With hybrid DFT (HSE06), we obtain for fluorine on the oxygen site paired with nitrogen on the oxygen site in wurtzite ZnO [P63mc] (charge +1, spin 1/2, about Cs symmetry, nucleus: Zn with 1 N at 1.91 Å and 2 O at 1.92 Å, 1.91 Å from the atom with the most spin) an eQV_zz/h (⁶⁷Zn) of 45.6 MHz, an asymmetry parameter η of 0.40, a ∫(ρ↑ − ρ↓) dV over the atom's Voronoi cell of 0.013 electrons, a PAW-sphere s spin population of the atom of -0.008 electrons, an integrated p spin density inside the atomic PAW sphere of -0.007 electrons and an integrated d spin density inside the atomic PAW sphere of 0.026 electrons.